We ran DFT (r2SCAN) on ScHfRh₂ (Fm3̄m, #225) and found that its net magnetic moment is 0.0 μB/atom. We ran DFT (r2SCAN) on InNb3O9 (P21/m) and found that its net magnetic moment is 0.0 μB/atom. We ran DFT (r2SCAN) on Sc₃TaRu₄ (I4/mmm, #139) and found that its net magnetic moment is 0.0 μB/atom. When Ba₈Pt₃Ag (R3̄m, #166) is calculated with rev-vdW-DF2, the net magnetic moment is 0.0 μB/atom.